Calculated properties

HSE06 on r2SCAN+rVV10 geometries gives a slab model of the tetragonal HfO2 (112) surface (P42/nmc, free-standing, 8 cation layers) (indexed using lattice parameters 3.6, 3.6 and 5.2 Å, applied biaxial strain of +1.5%, nothing adsorbed) (remark: not checked against measurements; it may have no barrier to the lower form; only metastable; the k-mesh can miss a band edge) an ionization potential (IP) at the face with the higher vacuum level of 7.07 eV, an E_vac − E_VBM at the surface with the lower E_vac of 6.24 eV, an electron affinity of the surface with the higher vacuum level of 2.27 eV, an electron affinity of the surface with the lower vacuum level of 1.43 eV and a computed energy gap (counting any surface states) of 4.8 eV.

one-shot HSE06 on r2SCAN+rVV10 orbitals and geometries predicts that a free-standing (101) film of 2 cation layers cut from tetragonal (P42/nmc) Hf0.5Zr0.5O2 (indexed on a 3.6 × 3.6 × 5.2 Å cell, Hf and Zr in alternate planes, bare) (remark: this method missed its lab check; the k-mesh can miss a band edge) has an ionisation energy from the bulk band edge (face with the higher vacuum level) of 8.41 eV and a bulk-referenced IP of the surface with the lower vacuum energy of 8.37 eV.

r2SCAN+rVV10 gives a slab model of the tetragonal ZrO2 (101) surface (P42/nmc, free-standing, 5 cation layers) (indexed using lattice parameters 3.6, 3.6 and 5.2 Å, applied biaxial strain of -1.5%, nothing adsorbed) (remark: the same calculation in HSE06 missed its lab check; the k-mesh can miss a band edge) an ionization energy (IE) from the bulk VBM to the mean vacuum level of the two faces of 7.68 eV.